Computed values

HSE06 hybrid DFT run on monoclinic HfO2 (P21/c), In on Hf's site next to Nb on Hf's site, charge +1, spin 1/2, about C1 symmetry, nucleus: O with 2 Hf at 2.14 to 2.23 Å and 1 In at 2.21 Å, with the most spin finished: ¹⁷O A-tensor eigenvalue of smallest magnitude = 77.0 MHz, ¹⁷O A-tensor eigenvalue of intermediate magnitude = 78.2 MHz, ¹⁷O HFC principal value A_ii (greatest in magnitude) = -296 MHz, core-polarization contribution to the ¹⁷O isotropic hyperfine coupling constant = 106 MHz
optB86b-vdW on r2SCAN geometries run on RhAl (rhodium aluminide) (Pm-3m), Ag diffusion by exchange with a vacancy, substitutional on the Al site, paired with an Al vacancy, chemical potentials limited by the elemental phases or spontaneous vacancy formation, competing compounds neglected (remark: the same calculation in r2SCAN missed its lab check; diffusion in real samples may be far faster) finished: Rh-rich activation energy for diffusion via equilibrium vacancies = 2.55 eV, Al-rich activation energy for diffusion via equilibrium vacancies = 4.28 eV
HSE06 hybrid DFT run on α-quartz silicon dioxide (P3221), Tc_Si center, charge -1, spin 2, about C2 symmetry, nucleus: O with 1 Si at 1.58 Å and 1 Tc at 1.96 Å, 1.96 Å from the atom with the most spin, mean of 2 alike finished: ¹⁷O Fermi contact term = -7.04 MHz, anisotropic ¹⁷O hyperfine coupling constant b (A∥ = a + 2b) = -2.24 MHz, ¹⁷O C_Q = -3.65 MHz, EFG asymmetry (V_xx − V_yy)/V_zz = 0.49, spin density integrated over the atom's Voronoi cell = 0.158 electrons, s-projected spin magnetization within the atom's PAW sphere = 0.004 electrons
HISS run on Si dangling bond with one back bond each to Ge, O and Si near the SiO2/Si0.5Ge0.5(001) interface (Si0.5Ge0.5 strained to Si), 0.7 Å into the Si0.5Ge0.5 from interface 2, total charge 0, reaction: Si• + H2 → Si-H + H (remark: one path at one site in one model; the same calculation in HSE06 missed its lab check) finished: energy of the separated products relative to the separated reactants = 1.14 eV
r2SCAN meta-GGA run on AlN (aluminum nitride) (F-43m), cleavage on the (100) plane, cleaved between atomic layers 1.09 Å apart, one surface N-terminated and the other Al-terminated (remark: on a k-mesh that may miss the band edges) finished: calculated band-gap energy at an unrelaxed cleavage opening of 1.05 Å = 0.00 eV, calculated band-gap energy at an unrelaxed cleavage opening of 1.4 Å = 0.00 eV, calculated band-gap energy at an unrelaxed cleavage opening of 1.9 Å = 0.00 eV, calculated band-gap energy at an unrelaxed cleavage opening of 2.6 Å = 0.00 eV, calculated band-gap energy at an unrelaxed cleavage opening of 3.6 Å = 0.00 eV
DFT (PBEsol) run on NaCl (Fm-3m), in tension along [110], other stresses relaxed (remark: past the first instability in r2SCAN) finished: σ_true (tension, ε = 37.5%) = 5.09 GPa
HSE06-D3(BJ)//r2SCAN+rVV10 run on diamond(110) surface, elsewhere covered by H, reaction NH2* → NH* + H* (decomposition of an adsorbed fragment; the group's H moves to a surface C atom that is bonded to its site) at two bonded surface atoms (C-NH2 and bare C), 1.07 nm² supercell (remark: r2SCAN+rVV10 missed its lab check on barriers) finished: activation energy = 1.78 eV, reverse barrier = 1.76 eV
HSE06 on r2SCAN geometries run on non-crystalline In-Ga oxide of metal composition In:Ga = 2:1, O atom (bonded to 3 In and 1 Ga; 2.97 Å from the defect) at an O vacancy holding one H (charge +1; as H on metal; the missing O was bonded to 2 In and 1 Ga; nearest metals Ga at 1.9 Å, In at 2.1 Å, In at 2.2 Å, In at 3.4 Å and In at 3.6 Å) (remark: such values missed their lab check; a learned potential made the glass) finished: C_Q(¹⁷O) = -3.25 MHz
ωB97M-V/SMD//B3LYP-D4 run on H3PO4-mediated Ti–O bond scission in the TiO2 model cluster Ti(OH)2F-OTi(OH)3 in water, 3 additional explicit water molecules, 1 M etchant, pathway in which the metal first binds the incoming group (remark: this method missed its lab check; the vibrations don't confirm a saddle; the metal has fewer neighbors than in many solids, so may react far more easily than its film; the metal may hold too few waters; ωB97M-V's barriers on metals are below measured ones; forms with a further bridge, which can be much lower, were left out) finished: Gibbs free energy barrier at 25 °C (largest rise from the reactants or any preceding minimum) = 49.7 kJ mol⁻¹, per-bond log10 TST rate (rate in s⁻¹) for 1 M etchant at T = 25 °C = 4.1
PBEsol on HSE06 geometries run on 4H-silicon carbide, Ir_i center, 4H polytype, charge 0, spin 1/2, about C1 symmetry, nucleus: C with 4 Si at 1.82 to 1.90 Å, 2.84 Å from the atom with the most spin finished: isotropic ¹³C hyperfine coupling constant = 16.8 MHz, b(¹³C) (where A∥ = a + 2b) = 3.07 MHz, spin density integrated over the atom's Voronoi cell = 0.029 electrons
RPBE//r2SCAN+rVV10 run on fluorinated α-Al2O3(0001), with 10.2 F per nm², reaction Al(CH3CN)* + CH3CN(g) → Al(CH3CN)2* at a top Al atom (originally bonded to 3 F and 3 O), in a rebuilt form of the surface, 1.37 nm² cell (remark: not checked against measurements; a state may be metastable; the surface has many rebuilt forms, and lower ones may exist) finished: ΔE of ligand uptake = -0.19 eV
r2SCAN with HSE06 band edges run on rhombohedral barium titanium oxide, Rh_Ba center, best-case growth conditions for incorporation, μ_Rh = 0 eV and μ_Ba = -5.37 eV with the elemental standard states as zero (remark: not checked against measurements) finished: formation energy at the VBM for charge state +3 = -1.63 eV, formation energy at the VBM for charge state +2 = -0.99 eV, formation energy at the VBM for charge state +1 = 0.07 eV, formation energy at the VBM for charge state 0 = 2.58 eV, formation energy at the VBM for charge state -1 = 5.29 eV, formation energy ΔE_f with the Fermi level at the center of the bandgap = 2.05 eV
r2SCAN+rVV10 run on m-ZrO2(-111) fluorinated to 18.0 F per nm², reaction Zr(OH)3* + F* → Zr vacancy + ZrF(OH)3(g) at a top Zr atom (originally bonded to 6 F; already out on the surface, 6.4 Å from its lattice site), rebuilt surface geometry, in-plane cell area 1.33 nm² (remark: not checked against measurements; a state may be metastable; includes a rearrangement of the surface; the surface has many rebuilt forms, and lower ones may exist; the surface is metastable, as it has a lower form) finished: etch product desorption energy = 3.64 eV
r2SCAN + Landauer transport run on Co at the Σ5 (001) twist grain boundary in fcc Ir, substituting for Ir, 1.35 solute atoms per nm² (remark: this method missed its lab check on pure metals' clean boundaries; what a magnetic solute adds depends strongly on the functional; the functionals differ on the solute's moment; may not be converged) finished: excess specific resistance relative to the clean boundary = 0.040 fΩ m², specific resistance = 0.644 fΩ m², mean probability of electron backscattering at the interface = 56.6 %, area-normalized Landauer conductance = 0.8795 ×10¹⁵ S/m²
transition-state theory with Eckart tunneling on r2SCAN-D4//ωB97X-D3(BJ) run on the gas-phase ligand exchange MoH2Cp2 + TiCl4 → MoHCp2Cl + TiHCl3 (remark: not checked against measurements) finished: log10 of the high-pressure-limit rate constant (cm³ molecule⁻¹ s⁻¹) at 100 °C = -27.7, log10 of the high-pressure-limit rate constant (cm³ molecule⁻¹ s⁻¹) at 200 °C = -25.1, log10 of the high-pressure-limit rate constant (cm³ molecule⁻¹ s⁻¹) at 300 °C = -23.4, log10 of the high-pressure-limit rate constant (cm³ molecule⁻¹ s⁻¹) at 400 °C = -22.2
r2SCAN meta-GGA run on cubic indium(III) phosphide (F-43m), N_i center, ground-state configuration along the migration path (remark: a rival form or path lies close; this method missed its lab check) finished: P_min (q = +1, E_F at VBM), lowest principal value of the elastic dipole tensor P_ij (P > 0 for expansion) = 2.0 eV, intermediate principal value of the elastic dipole tensor (positive = expansive) for charge state +1, Fermi level at the VBM = 8.0 eV, largest principal value of the elastic dipole tensor in charge state +1 with the Fermi level at the VBM (positive for lattice expansion) = 9.9 eV
RPBE on rescaled r2SCAN geometries run on single O atom inserted into amorphous Zr41Si11N48, over-cell mean, most stable site occupation 0.5 in equilibrium with triplet O2 treated as an ideal gas (remark: not checked against measurements; a most stable site has a host atom moved to another place, and a lower one may have been missed; the glass itself settled at a site, which makes this unsure; a site's energy may be too low, if the glass itself settled; a learned potential made the glass) finished: log₁₀(P_gas/1 bar) at T = 25 °C = -141.2, log₁₀(P_gas/1 bar) at T = 100 °C = -110.9, log₁₀(P_gas/1 bar) at T = 400 °C = -57.3
r2SCAN with half a core hole run on amorphous Ga-Zn oxide (Ga:Zn = 1:2), O atom (of a hydroxyl; neighbours Ga at 1.92 Å (which has 4 O), Zn at 2.08 Å (4 O), Zn at 2.22 Å (5 O); H at 0.970 Å; 0.97 Å from the defect) at interstitial H (charge +1; as a hydroxyl; nearest metals Ga at 2.4 Å, Zn at 2.5 Å, Zn at 2.6 Å, Ga at 2.8 Å and Zn at 3.1 Å) (remark: such values missed their lab check; a learned potential made the glass) finished: change in oxygen K-edge X-ray absorption onset energy from that of the same atom without the defect = 2.13 eV, centre-of-gravity shift of the O K-edge absorption spectrum with respect to the same atom in the defect-free cell = 0.98 eV
r2SCAN-D4/SMD//B3LYP-D4 run on Ge–Si oxidation by ClO⁻(aq) in SiGe modeled as the GeH2(OH)-SiH3 cluster, extra explicit H2O: 3, etchant: 1 mol/L, reaction type: multistep oxidation (remark: this method missed its lab check; no saddle was found, so a constrained structure stands in for it) finished: first transition-state free energy referenced to the reactants at infinite separation (germanium–oxygen bond formation, 25 °C) = 35.5 kJ mol⁻¹
r2SCAN meta-GGA run on Ta5N6 (P63/mcm), O_i center, a further low-energy site, O surrounded by 4 Ta and 6 N, offset 1.79 Å from the closest undisplaced Ta position (remark: the real crystal is probably full of vacancies, unlike this ideal one) finished: partial charge on oxygen from Bader analysis = -1.20 e, Bader atomic volume of oxygen = 6.7 Å³
DFT (PBEsol) run on perovskite BaZrO3 supercell of 8 formula units with 2 Zr replaced by Ta and 1 Ba removed, lowest-energy arrangement found, stress-free, space group R-3m, pseudocubic axes with a ≤ b ≤ c, single domain at 0 K, clamped strain (remark: the same calculation in r2SCAN+rVV10 missed its lab check) finished: static relative permittivity ε_r (lowest principal value) = 62.0, intermediate principal component of the diagonalized static dielectric tensor = 62.0, max. principal static k-value = 79.2
r2SCAN-D4/SMD//B3LYP-D4 run on H3PO4-assisted hydrolysis of the Si–N bond in the silicon nitride cluster model Si(NHSiH3)2F-NHSiH3 in aqueous solution, 1 M etchant, 3 more waters treated explicitly, associative channel (remark: this method missed its lab check; ωB97M-V's Si-N barriers are far below those from measured etch rates) finished: per-bond log10 TST rate (rate in s⁻¹) for 1 M etchant at T = 25 °C = 2.7
LAK on r2SCAN geometries run on amorphous indium gallium zinc oxide with an atomic ratio of In:Ga:Zn = 3:1:1, O atom (bonded to 3 In; 2.87 Å from the defect) at an O vacancy holding two H (charge 0; as two H on metals; the missing O was bonded to 1 In and 2 Ga; nearest metals Ga at 2.0 Å, Ga at 2.2 Å, In at 2.7 Å, In at 3.4 Å and In at 3.6 Å) (remark: such values missed their lab check; a learned potential made the glass) finished: C_Q(¹⁷O) = 3.26 MHz
r2SCAN+rVV10 run on Ta(NMe2)5 adsorbed on bare hexagonal La2O3(0001), undissociated, 0.83 molecules/nm² finished: shortest C(adsorbate)-La(surface) bond length = 3.10 Å, shortest N(adsorbate)-La(surface) bond length = 2.66 Å, shortest H(adsorbate)-La(surface) bond length = 2.67 Å, shortest Ta(adsorbate)-O(surface) bond length = 2.00 Å, largest Ta-N bond length change, adsorbed minus free molecule = 0.284 Å, largest C-N bond length change, adsorbed minus free molecule = -0.013 Å